DFT results

1. As2 Ga1 In4 Sb3(11-20) slab [R3m], 9.0 Å film: LAK electron affinity 3.92 eV
2. Mg-Y-Ga compound MgYGa [P-62m], (10-10) slab, 12.3 Å film: DFT (r2SCAN) theoretical band gap 0.00 eV
3. Ag2 Co2 Ge3 Si1 [Pm]: DFT (PBE) (remark: doubtful: it includes the strain energy of another functional's geometry) energy of formation -0.02 eV per atom
4. mercury magnesium telluride (HgMgTe2) [R3m]: DFT (r2SCAN) volume 34.6 Å³ per atom
5. Al4SbAs2P [P-42m]: PET-OMat-S (machine-learned potential) energy of formation -0.40 eV per atom
6. monoclinic HfO2 [P21/c], (001) surface, 7.9 Å film: DFT (PBE) surface energy 1.27 J/m²
7. β-GaAlO3, titanium substitutional on gallium (TiGa), 25% Ti: DFT (PBEsol) net spin moment of the cell 0.969 μB, largest spin moment on one atom 0.815 μB
8. Ta-Mo-Co-Ni compound TaMoCo3Ni3 [Amm2], vanadium substitutional on tantalum, 1 in 4: DFT (PBEsol) density of states within about 0.4 eV of the Fermi level 0.811 states/eV per atom